Calculations on Fe10Co12AlIn [C2/m] with PET-OMat-S (machine-learned potential) yield a polycrystalline transverse sound velocity of 3.104 km s⁻¹ and a Debye temperature from elastic constants of 453.3 K. Calculations on Ru2PdNi3GeSi2 [Amm2] with PET-OMat-S (machine-learned potential) yield a polycrystalline transverse sound velocity of 2.913 km s⁻¹ and a Debye temperature from elastic constants of 417.4 K. With MACE-MPA-0+D3(BJ) (machine-learned potential), we obtain for monoclinic Mg2Cd2HgSeTe4 [Cm] a polycrystalline transverse sound velocity of 1.502 km s⁻¹ and a Debye temperature from elastic constants of 156.7 K. Calculations on orthorhombic SrCaMgAsSb [Cmc2_1] with GGA-PBEsol yield a polycrystalline transverse sound velocity of 2.473 km s⁻¹ and a Debye temperature from elastic constants of 266.9 K.